First-principles data

zinc-blende AlSb(110) covered by cubic PtSn2(110) by r2SCAN+rVV10 (remark: this method failed a lab check: work of separation) → work of separation 1.06 J/m²
Pm-3m NbRh3(110) on Fm-3m TiC(100), fit 2 by r2SCAN+rVV10 → work of separation 3.19 J/m², shortest distance across 2.02 Å, contact potential -0.271 eV